First-principles data

Formula; Symmetry; System; Theory; Remark; Result
adsorbed CH₂CHC on the Ni-terminated (100) surface of δ-Ni₂Si (axis convention b < a < c); -; -; r²SCAN+rVV10//rev-vdW-DF2; the same calculation in rev-vdW-DF2 missed its lab check; energy of formation from CH₄(g) and H₂(g) 3.52 eV
CH₂OH on F-precovered Ir(111) (3.9 F/nm²); -; simulation cell of 1.03 nm² in the surface plane; rev-vdW-DF2; -; "q_Bader(ads) 0.08 e; change in work function due to adsorption -0.57 eV; highest harmonic wavenumber of the adsorbate 3090 cm⁻¹"
α-cristobalite SiO₂(101) with a single-silanol density of 4.9 × 10^14 cm⁻²; -; "etch step (*CH2)2(*O)SiF + CH3F(g) → (*CH2)(*O)SiF2 + *CH2(CH3) (CH3F breaking the Si-C back bond; CH2 in place of two of the site's O neighbours), lateral cell area of 1.63 nm²"; ωB97M-V//r²SCAN+rVV10; not checked against measurements; "pre-reaction adsorption energy, negative for a bound state -0.43 eV; energy of reaction, separated reactants to product 1.21 eV; reaction energy relative to the separated reactants, at the most favorable site found -1.34 eV"
rocksalt TiN; -; V_Ti-mediated Zr_Ti diffusion, path: the lowest for long-range travel; RPBE; not checked against measurements; "lowest eigenvalue of the saddle-point elastic dipole tensor relative to the orientation-averaged ground state (positive for lattice expansion) -5.2 eV; intermediate principal component of the activation elastic dipole, saddle point minus orientation-averaged ground state (positive if it expands the crystal) -1.9 eV; largest principal value of the saddle-point elastic dipole tensor relative to the orientationally averaged ground-state dipole tensor (positive for lattice expansion) 28.7 eV"
hydroxylated m-ZrO₂(001) [7.5 bridging OH nm⁻²]; -; etch step *Zr + *OH + HF(g) → *Zr-F + H2O(g) (HF turning OH into H2O), lateral cell area of 1.07 nm²; rev-vdW-DF2//r²SCAN+rVV10; "not checked against measurements; a better way to the gas may need less"; overall activation energy with desorption included, taken as the largest climb from any state to a later one 0.50 eV
reaction MoCpN(CO)2* → MoN(CO)2* + (Cp)* on Mo(110); -; -; optB88-vdW//rev-vdW-DF2; "the same calculation in rev-vdW-DF2 missed its lab check; only an estimate, as no saddle converged"; forward activation barrier from the adsorbed reactant 2.25 eV
WOCl3 adsorbed on Si-terminated tetragonal WSi2(112); -; -; RPBE//rev-vdW-DF2; "the same calculation in rev-vdW-DF2 missed its lab check; the surface itself rearranges; some starts fell apart, so it may be short-lived"; "adsorption energy E_ads (negative = bound) -1.39 eV; ΔEf [W(s), HCl(g), H₂O(g), H₂(g) reference] -1.80 eV"
fluorinated bixbyite Y2O3(111), with 3.1 F per nm²; -; reaction Y(hfac)2* + F* + Hhfac(g) → Y(hfac)3* + HF(g) at a top Y atom (originally bonded to 3 O and 3 F), 1.94 nm² cell; ωB97M-V//r²SCAN+rVV10; "not checked against measurements; a state may be metastable"; ΔE of ligand uptake 0.75 eV
Ga-Zn-O in the amorphous phase (Ga:Zn at. ratio 1:5); -; "Zn atom (bonded to 4 O; 3.73 Å from the defect) at an O vacancy (charge 0; the missing O was bonded to 2 Ga and 1 Zn; nearest metals Ga at 1.4 Å, Ga at 1.6 Å, Zn at 1.7 Å, Zn at 3.3 Å and Zn at 3.4 Å)"; LAK on r²SCAN geometries; "such values missed their lab check; a learned potential made the glass"; C_Q(⁶⁷Zn) -23.7 MHz
8-formula-unit SrTiO₃ perovskite supercell with 1 Ca substituted for Sr; -; relaxed to zero stress, P-4m2 symmetry, referred to the pseudocubic cell with a ≤ b ≤ c; LDA; "not checked against measurements; functionals disagree on whether it's polar; omits the quantum motion that keeps real SrTiO3 non-polar; includes local shifts around the defects"; ionic polarization calculated from formal charges 0.0 μC/cm2
low-density amorphous InGaZnO₄ (mass density 5.24 g/cm³) containing an H_i defect; -; model 6 (168 atoms/cell), Fermi level at EC, reservoir ½H₂; HSE06 (relaxed in HSE06); "a learned potential made the glass; the activation energy is too high, to judge by measurements"; sum of the lowest formation energy and the long-range migration barrier, charge +1 0.64 eV
otherwise H-terminated Si(001)-(2×1); -; reaction SiH3CH3(g) → SiH2CH3* + H* (dissociative adsorption) at neighbouring atoms of two dimers in one row (bare Si and bare Si), 2.36 nm² slab cell; transition-state theory on r²SCAN+rVV10; this method missed its lab check on barriers; log10(k/s⁻¹) from the adsorbed state at 800 °C 11.9
N adatom on Ru(0001) precovered with 11.8 O atoms per nm²; -; simulation cell of 1.02 nm² in the surface plane; RPBE//rev-vdW-DF2; the same calculation in rev-vdW-DF2 missed its lab check on clean surfaces; "energy of formation from NH₃(g) and H₂(g) 1.33 eV; E_ads − E_ads(clean surface), positive if weaker 1.28 eV"
rutile TiO2 with 1 La for Ti and 1 Cl for O in 8 formula units; -; lowest arrangement found, stress-free, space group Imm2, the ideal rutile cell's axes a ≤ b; LDA; "not checked against measurements; undoped rutile TiO2 comes out much too soft; includes local shifts around the defects"; "average a-axis polar displacement of titanium atoms 0.101 Å; site-averaged Ti polar displacement δb 0.101 Å; average polar shift of Ti in the c direction 0.000 Å"
neutral As atom interacting with a neutral Cs atom in vacuum; -; lowest state found, E(AB) − E(A) − E(B); scalar-relativistic r²SCAN; not checked against measurements; "two-body interaction energy at 0.7 Å separation 881.7 eV; two-body interaction energy at 0.8 Å separation 536.0 eV; two-body interaction energy at 0.9 Å separation 334.2 eV; two-body interaction energy at 1 Å separation 217.0 eV; two-body interaction energy at 1.1 Å separation 145.6 eV; two-body interaction energy at 1.2 Å separation 99.44 eV"
4H-SiC; P6₃mc; Mg_C center, 4H structure, magnesium shifted off the quasicubic carbon site to an interstitial-like position next to the vacancy, 1×10²⁰ defects per cm³ in the +4 charge state, ignoring scattering by free carriers; PBEsol (partly with r²SCAN force constants) + T-matrix and Boltzmann transport; "the same calculation in r2SCAN missed its lab check on dopants that give free carriers; the defect's scattering is probably a little low; from a small supercell, whose images affect the defect strongly; rough, as an atom is too loosely held to be harmonic"; "lattice thermal conductivity perpendicular to the c axis at 300 K 131 W m⁻¹ K⁻¹; κL ∥ c at 300 K 139 W m⁻¹ K⁻¹"
Cl-covered Si(001)-2×1, strained by +3.0% in its plane; -; "reaction Ge (second layer) + Si (top layer) → Ge (top layer) + Si (second layer) (direct exchange between the top two layers; the two bonded atoms swap places directly, with no adatom or vacancy to help), 2.51 nm² cell"; rev-vdW-DF2//r²SCAN+rVV10; not checked against measurements; net energy change on reaction, ΔE 0.32 eV
gaseous NiCl2(NH3); -; name: amminedichloronickel; B2GP-PLYP-D3(BJ)//ωB97X-D3(BJ); "not checked against measurements; a ground state's spin is unsure"; adiabatic IE 9.91 eV
third transition state in the aqueous cleavage of the B-O bond of B(OH)2-OSi(OH)3 (a cluster model of borosilicate glass) by HF with HCl; -; "3 further explicit waters, etchant at 1 mol/L, its parts already together, associative path; at this point: B-O breaks"; ωB97M-V/SMD//B3LYP-D4; -; "WBI(B–O_leaving) 0.26; intrinsic atomic orbital (IAO) charge on the B center 1.02 e; IAO partial charge of the leaving oxygen atom -0.83 e"
zincblende InP; F-43m; I_P center, best-case growth conditions for incorporation, μ_I = -1.06 eV and μ_P = -0.71 eV with the elemental standard states as zero; r²SCAN+rVV10 with HSE06 band edges; "not converged with the cell's size; not checked against measurements"; "defect formation energy ΔHD,q (q = +2, EF = EV) -0.32 eV; E_form (EF at midgap) 1.09 eV"
surface reaction RuCl₂* + H* → RuCl* + HCl* on the Ru/Si-terminated (110) surface of CsCl-type RuSi; -; -; r²SCAN+rVV10//rev-vdW-DF2; this method puts whole depositions too far uphill; ΔEr (each adsorbed species calculated separately) 1.40 eV
hydroxylated MgO(111), with 13.1 bridging OH per nm²; -; band of the antisymmetric C-H stretch of CH3 bonded to Si (6 modes per cell) at the reacting site after the step O-H* + SiMe3(NMe2) → O-SiMe3* + HNMe2, 0.9 nm² cell; r²SCAN+rVV10; "such values missed their lab check in r2SCAN+rVV10; the product may have lower forms"; "lowest harmonic normal-mode frequency within the band 3068 cm⁻¹; maximum harmonic wavenumber among the band's modes 3080 cm⁻¹"
fluorinated (0001)-oriented alpha-phase Al₂O₃, fluorine areal density 15.3×10¹⁴ cm⁻²; -; reaction Al* + 3 F* + CO(g) → Al vacancy + AlF3(CO)(g) at a top Al atom (originally bonded to 3 O and 3 F), lateral cell area of 1.37 nm²; RPBE//r²SCAN+rVV10; not checked against measurements; overall reaction energy, normalized per atom removed 1.94 eV
AuAl; P2₁/m; V_Al center, angle between the a and c axes of 92°; PBEsol; the same calculation in r2SCAN missed its lab check on diffusion in compounds; "activation energy for migration along [010] 0.73 eV; Qb (formation plus migration), stoichiometric composition at 300 °C 1.65 eV; migration barrier along the b axis relative to the lowest metastable state on the path 0.53 eV"
surface-bound AlF₃ on aluminum-terminated Al₃Ti(110); -; -; r²SCAN+rVV10//rev-vdW-DF2; the same calculation in rev-vdW-DF2 missed its lab check; "adsorption energy E_ads (negative = bound) -2.41 eV; formation energy relative to Al(s), HF(g) and H₂(g) -6.20 eV"
the gas-phase dissociative electron attachment e⁻ + i-C3F7 → C3F6 + F⁻; -; parent molecule: heptafluoroisopropyl radical; B2GP-PLYP-D3(BJ)//ωB97X-D3(BJ); not checked against measurements; thermochemical onset at 0 K -0.57 eV
reaction NbCl5(g) + 2 SiCl4(g) + 13/2 H2(g) → NbSi2(s) + 13 HCl(g); -; -; ωB97M-V with measured sublimation enthalpies and rev-vdW-DF2's formation energy of the solid; this method missed its lab check; 298 K reaction enthalpy 6.62 eV
gas-phase ion-pair formation e⁻ + SiH3(hfac) → SiH3⁺ + hfac⁻ + e⁻; -; hfac: hexafluoroacetylacetonato; ωB97M-V//ωB97X-D3(BJ); not checked against measurements; thermochemical onset at 0 K 8.15 eV
gaseous CaI; -; name: calcium monoiodide; B2GP-PLYP-D3(BJ)//ωB97X-D3(BJ); "not checked against measurements; probably a little low, as the bonds to iodine come out too short"; "VEA 1.17 eV; E(neutral) − E(anion) at the anion's equilibrium geometry 1.25 eV"
a-HfO₂ with an OH site density of 6.7 sites/nm²; -; "reaction O-H* + MoCl5 → O-MoCl4* + HCl at a full inhibitor layer of bis(dimethylamino)dimethylsilane (bound by SiMe2(NMe2)2 + H* → SiC4H12N* + C2H7N; 1.7 per nm²), A = 1.19 nm², P = 10 Pa"; transition-state theory on HSE06-D3(BJ)//r²SCAN+rVV10; "not checked against measurements; from a constrained structure, not a true saddle; its electronic state is in doubt; one patch of a glass that a learned potential made; with estimated vibrations"; "kB T² d ln k/dT for the reaction from the adsorbed state at 400 °C 0.26 eV; log10[k(400 °C)/s⁻¹] for the adsorbed precursor state reacting 8.8; log10 of the fraction of impinging molecules that react at 400 °C -2.2"
a parallel bilayer of WS2 in AbA BcB stacking; -; sites lettered from the bottom, anions in capitals; HSE06-D3(BJ) on r²SCAN+rVV10 geometries; not checked against measurements; potential step ΔV (upper minus lower vacuum) -47.6 mV
gaseous SbH2(SH); -; name: dihydrido(sulfanyl)antimony; ωB97M-V//ωB97X-D3(BJ); -; cation relaxation energy (E_relaxed − E_neutral geometry) -0.63 eV